DFT results

When interstitial Mo ($\mathrm{Mo_{i}}$) in diamond cubic Si (#227) (charge +1, spin 1/2, about C3v symmetry, nucleus: Si with 4 Si at 2.34 to 2.35 Å, 4.83 Å from the atom with the most spin) is calculated with PBEsol on HSE06 geometries (remark: sensitive to the k-mesh), the Voronoi spin population of the atom is 0.027 electrons. When Mg at the Σ11 (113)[1-10] symmetric tilt grain boundary of fcc Rh (solute concentration at the boundary of 1 atom/0.84 nm²) is calculated with RPBE (remark: the same calculation in r2SCAN missed its lab check), the energy change on moving the solute from a substitutional site in bulk Rh to the most stable segregation site is -0.21 eV. When the reaction Hf(NMe2)4 → Hf(NMe2)3* + NMe2* (Hf(NMe2)4 = tetrakis(dimethylamido)hafnium) at a full inhibitor layer of iodoethane (bound by EtI → C2H4* + I* + ½ H2; 2.5 per nm²) on bare ruthenium(0001) (slab cell with a surface area of 1.57 nm²) is calculated with rev-vdW-DF2//r2SCAN+rVV10 (remark: not checked against measurements; from a constrained structure, not a true saddle; the inhibitors move aside, over an unknown barrier), the transition-state level, with the zero of energy at the separated reactants is 1.30 eV, the activation barrier relative to the adsorbed state is 2.11 eV and the transition-state energy difference between the inhibited and uninhibited surfaces (inhibited − uninhibited, each at its best site) is 3.86 eV. When the etch step (*O)3Si(CH3) + O(g) → (*O)3Si(CH2•) + OH(g) (O• taking H) on silanol-terminated alpha-cristobalite SiO$_2$ (101) surface, 4.9 OH nm⁻², all single silanols (A = 1.63 nm² per surface cell) is calculated with rev-vdW-DF2//r2SCAN+rVV10 (remark: not checked against measurements; its electronic state is in doubt), the energy of reaction from the isolated reactants to the adsorbed products, without desorption is -0.67 eV and the desorption energy of the volatile product is 0.57 eV. When O-site S (SO) in monoclinic HfO$_2$ (#14) (O site in a shell of 3 Hf, mean radius 2.08 Å, charge states 0 and -1 with net moments of 0 μB and 1 μB respectively) is calculated with HISS (remark: the host also self-traps holes; such values missed their lab check), the free-to-bound emission linewidth at 0 K (hole capture in charge state -1) is 0.53 eV. When a Ga atom (neighbours O at 1.84, 1.84 and 1.88 Å; nearest metal Zn at 3.04 Å; 1.84 Å from the defect) with the most spin in its sphere at an O vacancy holding one H (charge 0; as H on metal; the missing O was bonded to 1 Ga and 2 Zn; nearest metals Ga at 1.8 Å, Zn at 1.9 Å, Zn at 2.1 Å, Zn at 2.8 Å and Zn at 3.8 Å) in low-density amorphous InGaZnO$_4$ (5.24 g/cm³) is calculated with LAK on r2SCAN geometries (remark: a learned potential made the glass; it may ionize in a larger cell; this form is never the stable one in HSE06), the s-projected atomic spin population (PAW sphere) is 0.069 electrons, the p-orbital spin population in the atom's PAW sphere is 0.067 electrons and the spin-up minus spin-down d occupation in the atom's PAW sphere is 0.006 electrons. We ran ωB97M-V/C-PCM//B3LYP-D4 on Si-Si bond cleavage in Si(SiH$_3$)$_2$(OH)-SiH$_3$ (a cluster model of silicon) by F⁻ in aqueous solution (with 3 extra explicit water molecules and 1 M etchant, via an associative route) (remark: this method missed its lab check) and found that its Gibbs free energy barrier at 25 °C (largest rise from the reactants or any preceding minimum) is 59.4 kJ mol⁻¹ and its log10 of the reaction rate per bond in 1/s from the Eyring equation at 25 °C with 1 M etchant is 2.4. We ran rev-vdW-DF2 on the reaction HfHNCl* → HfNCl* + H* on Hf/N-terminated HfN(100) (remark: this method missed its lab check; the program warned about an electronic state) and found that its intrinsic activation energy of the surface step, from the adsorbed reactant is 1.15 eV. We ran optB88-vdW//rev-vdW-DF2 on Ta(HBr)(NH)Br$_3$(ads) on nitrogen-terminated ε-TaN(10-11) (remark: the same calculation in rev-vdW-DF2 missed its lab check) and found that its formation energy taking Ta(s), HBr(g), NH$_3$(g) and H$_2$(g) as the reference states is -7.59 eV. We ran harmonic transition-state theory on RPBE//rev-vdW-DF2 on the reaction MoO(C6H6)* → Mo(C6H6)* + O* on Mo(110) (remark: the saddle has no imaginary mode on a rigid slab; the barrier may be too low, as DFT didn't follow the whole path) and found that its log10 k$_{fwd}$ (s⁻¹) at 200 °C is 4.3, its log10 k$_{fwd}$ (s⁻¹) at 300 °C is 5.8, its log10 k$_{fwd}$ (s⁻¹) at 400 °C is 6.8 and its common logarithm of the rate constant of the back reaction in s⁻¹ per site, at 300 °C and unit coverages is 3.4. We ran DFT (PBEsol) on S at the Ir(111)/TiN(111) coincidence interface with N-terminated TiN (interfacial solute density of one atom per 1.02 nm², 16:13 surface cells in coincidence at 13.9°, TiN side strained by 0.8% and 0.8%) (remark: the same calculation in r2SCAN missed its lab check; an idealized interface, with no sites tried inside the TiN) and found that its free-surface minus interface segregation energy per solute atom (Rice-Wang, negative = embrittling), with the solute on the Ir fracture surface is -2.52 eV. We ran RPBE + dilute-defect thermodynamics on Hf_Si antisite paired with an Si interstitial in Hf$_2$Si (#140) (most stable of the geometries considered) (remark: not checked against measurements) and found that its apparent defect formation energy at 300 °C, stoichiometric composition is 7.15 eV, its effective formation energy at 300 °C with 0.2 at.% excess Hf is 5.94 eV and its effective formation energy at 300 °C with 0.2 at.% excess Si is 7.96 eV. When polar orthorhombic ZrO$_2$ (space group 29) with cation-site Co at 6.25% and compensating O vacancies on 3.12% of the O sublattice (fully relaxed, single Zr$_{30}$Co$_2$O$_{62}$ SQS) is calculated with DFT (r2SCAN), the mean static dielectric constant at fixed strain is 25.6, the static k value along the long a-axis at fixed strain is 21.5, the static relative permittivity ε$_r$ along the b axis at constant strain is 26.7 and the clamped static relative permittivity along the polar axis c is 28.5. We ran CCSD(T)//ωB97X-D3(BJ) on the gas-phase dissociative electron attachment e⁻ + ZrH3(SH) → ZrH3 + SH⁻ (remark: not checked against measurements) and found that its 0 K thermochemical threshold energy is 1.81 eV. When CNH adsorbed on Si-terminated ZrSi2(021) (axes c < a < b) is calculated with rev-vdW-DF2, the smallest bond length between C of the adsorbate and Si of the surface is 1.79 Å, the smallest bond length between C of the adsorbate and Zr of the surface is 2.26 Å, the smallest bond length between N of the adsorbate and Si of the surface is 1.82 Å, the smallest bond length between N of the adsorbate and Zr of the surface is 2.42 Å, the C–N bond distance in the adsorbate is 1.39 Å and the N–H bond distance in the adsorbate is 1.03 Å. We ran rev-vdW-DF2 on SiF$_3$ on the Si-terminated C49-TiSi$_2$(021) surface (a < c < b) and found that its net atoms-in-molecules (AIM) charge of the adsorbate is -0.38 e, its ΔΦ upon adsorption (1 adsorbate per 1.36 nm²) is 0.24 eV and its highest harmonic wavenumber of the adsorbate is 903 cm⁻¹.